iridium monosilicide (#62), Ir_i defect | GGA-PBEsol (remark: the same calculation in r2SCAN missed its lab check on diffusion in compounds; the perfect crystal would probably distort at 0 K; the crystal distorts easily, so it may depend on the cell) | migration barrier along b: 1.78 eV
gas-phase dissociative electron attachment e⁻ + (CF3)2C=CH2 → CF3CCH2 + CF3⁻, parent molecule: hexafluoroisobutene | CCSD(T)//ωB97X-D3(BJ) (remark: not checked against measurements) | E_th (thermochemical, 0 K): 2.81 eV